Q: What does HSE06 (on a learned potential's structures, which DFT didn't relax again where its forces were small, with any size correction from that potential's own relaxations, and in HSE06's lattice) give for orthorhombic barium metatantalate in Pbam (ion: Cu, by: interstitial, directions: 1)?
A: The Em (Cu_i, lowest-barrier path, HSE06) is 0.456 eV.